Simulation summary

Formula & Space group & System & Functional & Result \\
\hline
Ca2HfZrO6 & P21/c & electrons & HSE06 with spin–orbit coupling & Seebeck coefficient at 900 K (doping 1e+18 per cm³) -714 μV/K; Seebeck coefficient at 900 K (doping 1e+19 per cm³) -517 μV/K; Seebeck coefficient at 900 K (doping 1e+20 per cm³) -326 μV/K; Seebeck coefficient at 900 K (doping 1e+21 per cm³) -167 μV/K \\
Li4Ta3NbO12 & R3, #146 & T = 300 K & r2SCAN meta-GGA & frequency below which heat is carried (50%) 71 cm-1; frequency below which heat is carried (90%) 144 cm-1 \\
Sr2BiScO6 & P2_1/c, #14 & conduction electrons & r2SCAN with spin–orbit coupling & Seebeck coefficient at 300 K (doping 1e+18 per cm³) -504 μV/K; Seebeck coefficient at 300 K (doping 1e+19 per cm³) -312 μV/K; Seebeck coefficient at 300 K (doping 1e+20 per cm³) -150 μV/K; Seebeck coefficient at 300 K (doping 1e+21 per cm³) -46 μV/K \\
Sn3As4 & P-43m, #215 & holes in the valence band & HSE06 with spin–orbit coupling & Seebeck coefficient at 900 K (doping 1e+18 per cm³) 654 μV/K; Seebeck coefficient at 900 K (doping 1e+19 per cm³) 549 μV/K; Seebeck coefficient at 900 K (doping 1e+20 per cm³) 352 μV/K; Seebeck coefficient at 900 K (doping 1e+21 per cm³) 160 μV/K \\